DFT results

isolated In adatom at the B-type step (triangular microfacet) on Al(111)
functional: transition-state theory on r²SCAN+rVV10
remark: this method missed its lab check on barriers; only a scale, as the barrier is under 3 kT
rate per path of hopping on the terrace (25 °C): 1.3e+11 s⁻¹
rate per path of hopping on the terrace (100 °C): 2e+11 s⁻¹
rate per path of hopping on the terrace (250 °C): 3.3e+11 s⁻¹
rate per path of hopping on the terrace (400 °C): 4.2e+11 s⁻¹